DFT results

VTiSiGe (Cmm2, no. 35), cell parameters taken from TiNbSiGe by r2SCAN => near-Fermi-level density of states (DOS, window half-width ≈ 0.2 eV) 0.651 states/eV per atom, mean carrier speed at the Fermi energy 3.204 10⁵ m/s, Drude plasma energy ħω_p averaged over directions 4.170 eV, orientation-averaged ρλ product 11.67 10⁻¹⁶ Ω m²
In3La (Pm-3m, no. 221) by PBE (remark: doubtful) => near-Fermi-level density of states (DOS, window half-width ≈ 0.2 eV) 0.559 states/eV per atom, mean carrier speed at the Fermi energy 4.816 10⁵ m/s
Al3CuAg (P3m1, no. 156) by PBE => near-Fermi-level density of states (DOS, window half-width ≈ 0.2 eV) 0.283 states/eV per atom
MoTiN (R3m, no. 160), cell parameters taken from TiMoC by PBE => near-Fermi-level density of states (DOS, window half-width ≈ 0.2 eV) 0.558 states/eV per atom, mean carrier speed at the Fermi energy 3.504 10⁵ m/s